Computed values

* Hf3SnSe7Te in P3m1, #156: rev-vdW-DF2 heat of formation -1.04 eV atom⁻¹
* AuZn5 in Cmmm, #65: TPSS (remark: doubtful: it includes the strain energy of another functional's geometry) heat of formation -0.08 eV atom⁻¹
* Ta2Ir5Rh in Amm2, #38: optB88-vdW (remark: doubtful: it includes the strain energy of another functional's geometry) heat of formation -0.66 eV atom⁻¹
* NbW2S6 in Cm, #8: MACE-MPA-0 (machine-learned potential) (remark: doubtful: it includes the strain energy of another functional's geometry) heat of formation -0.87 eV atom⁻¹
* FeNi9Zn2 in P4/mmm, #123: PET-OMat-S (machine-learned potential) heat of formation -0.11 eV atom⁻¹
* W3Si5C8 in P3m1: optB88-vdW (remark: doubtful: it includes the strain energy of another functional's geometry) heat of formation 0.14 eV atom⁻¹
* NbNi4Co in F-43m, #216: DFT (PBEsol) heat of formation -0.15 eV atom⁻¹
* In3GaAs3P in Cm, #8: r2SCAN meta-GGA heat of formation -0.39 eV atom⁻¹
* NbCo3Si2 in P4/mmm, #123: TM (remark: doubtful: it includes the strain energy of another functional's geometry) heat of formation -0.56 eV atom⁻¹
* HgAlInSe2Te2 in C2: SCAN (remark: doubtful: it includes the strain energy of another functional's geometry) heat of formation -0.52 eV atom⁻¹
* Ta2CuCo3Ni2 in Cmmm, #65: mBEEF (remark: doubtful: it includes the strain energy of another functional's geometry) heat of formation -0.17 eV atom⁻¹
* Pb6S2SeTe3 in C2/m, #12: PET-OMat-S (machine-learned potential) heat of formation -0.47 eV atom⁻¹
* ordered Zr0.875Ti0.125Si in Cm, #8: DFT (PBEsol) heat of formation -0.99 eV atom⁻¹
* La2Co2CSi2 in C2/m, #12: PET-OMat-S (machine-learned potential) heat of formation -0.61 eV atom⁻¹
* TiSi4C4Sn in Cm, #8: PET-MAD-S 1.6 (machine-learned potential) heat of formation 0.18 eV atom⁻¹
* BaSrZn2Si2 in P-6m2, #187: DFT (PBEsol) heat of formation -0.42 eV atom⁻¹
* Mg2Cu3Si in R-3m, #166: HSE06 hybrid DFT (remark: doubtful: it includes the strain energy of another functional's geometry) heat of formation -0.21 eV atom⁻¹
* Na3InCl6 in R3, #146: DFT (PBEsol) heat of formation -1.57 eV atom⁻¹
* CoPt2Zn in P4mm: r2SCAN meta-GGA heat of formation -0.19 eV atom⁻¹
* iron palladium (FePd) in Pm-3m, #221: SevenNet-l3i5 (machine-learned potential) (remark: not the ground state) heat of formation 0.00 eV atom⁻¹
* ScBiS3 in R3c, #161: r2SCAN+rVV10 (remark: doubtful: it includes the strain energy of another functional's geometry) heat of formation -1.35 eV atom⁻¹
* In5SbSe9 in P31m, #157: rev-vdW-DF2 heat of formation -0.46 eV atom⁻¹
* Ti3CrB4 in R-3m: r2SCAN meta-GGA (remark: doubtful: it includes the strain energy of another functional's geometry) heat of formation -0.31 eV atom⁻¹
* AuAg in R-3m, #166: DFT (PBEsol) heat of formation -0.05 eV atom⁻¹ [experiment: Ag0.5Au0.5 (alloy, Fm-3m): formation enthalpy = -0.0412 eV/atom (solid solution)]